Simulation summary

| compound | symmetry | case | method | remark | result |
|---|---|---|---|---|---|
| magnesium manganese cobalt oxide (MgMnCo3O8) | No. 5 | - | PBEsol0 | - | calculated energy gap between occupied and unoccupied states 2.873 eV; maximum spin magnetic moment on a single atom 2.989 μB |
| pilsenite (Bi4Te3) | - | Bi-site Cd (Cd_Bi) (3-fold site), 1 out of 16 | r2SCAN+D3(BJ) | - | calculated energy gap between occupied and unoccupied states 0.000 eV |
| hafnium selenide (HfSe3) | No. 11 | Se-site W (W_Se) (site 1 of 3), 1 out of 24 | HSE06+D3(BJ) | - | calculated energy gap between occupied and unoccupied states 0.000 eV |
| strontium tin oxide (SrSnO3) | No. 74 | O-site P (P_O) (4-fold site), 16.7% P doping | HSE06 | - | calculated energy gap between occupied and unoccupied states 0.140 eV; net spin magnetic moment per cell 1 μB; maximum spin magnetic moment on a single atom 0.369 μB |
| In6AlP2As5 | Cm | neutral Al-on-P antisite (next to 4 In), 42-atom cell | r2SCAN | doubtful: the moment doesn't fit the electron count, so bands are partly filled on this k-mesh | calculated energy gap between occupied and unoccupied states 0.000 eV |
| cubic antiperovskite SnBa3O | - | Ba-site La (La_Ba), 8.33% La doping | optB86b-vdW | - | calculated energy gap between occupied and unoccupied states 0.000 eV |
| AlIn2BAs4 | No. 38 | - | HSEsol | - | calculated energy gap between occupied and unoccupied states 0.198 eV |
| HgCd4SSe4 | No. 44 | - | LDA | - | calculated energy gap between occupied and unoccupied states 0.075 eV |
| ordered Si0.5Ge0.25Sn0.25 | No. 24 | Si-site P (P_Si) (next to 2 Ge and 2 Si), 1 out of 16 | r2SCAN+rVV10 | - | calculated energy gap between occupied and unoccupied states 0.000 eV |
| sodium thallium sulfide (NaTlS3) | No. 8 | S-site P (P_S) (next to 2 S), 1 out of 18 | LDA | - | calculated energy gap between occupied and unoccupied states 0.241 eV |
| ordered CdS0.6Te0.4 | No. 8 | S-site P (P_S) (site 2 of 3), 1 out of 9 | PBEsol | - | calculated energy gap between occupied and unoccupied states 0.000 eV |
| Cd3MgS3Te | No. 8 | Te-site Bi (Bi_Te) (next to 3 Cd and 1 Mg), 1 out of 4 | WC | - | calculated energy gap between occupied and unoccupied states 0.000 eV |
| ordered Ge0.6Si0.4 | No. 119 | neutral vacancy on the Ge sublattice (V_Ge) (site 3 of 4), 30-atom host supercell | LDA | - | calculated energy gap between occupied and unoccupied states 0.000 eV |
| rubidium potassium cadmium arsenide (RbKCd2As2) | No. 164 | - | rSCAN | - | calculated energy gap between occupied and unoccupied states 0.147 eV |
| CaAsSe3 | No. 1 | Se-site Cl (Cl_Se) (site 4 of 6), 1 out of 18 | HSE06 | - | calculated energy gap between occupied and unoccupied states 0.000 eV |
| AlGa2NP2 | No. 156 | Al-site Si (Si_Al) (next to 4 P), 1 out of 6 | optPBE-vdW | - | calculated energy gap between occupied and unoccupied states 0.000 eV |